Calculated properties

[r2SCAN on HSE06 geometries] o-hafnium dioxide (Pca21, No. 29), defect pair of substitutional Y on the Hf site and substitutional Y on the Hf site, charge -1, spin 1/2, about C1 symmetry, nucleus: Hf with 7 O at 2.05 to 2.21 Å, 2.15 Å from the atom with the most spin (remark: this charge is never the stable one; the electron may be partly the host's own): N↑ − N↓ in the atom's Voronoi cell = -0.016 electrons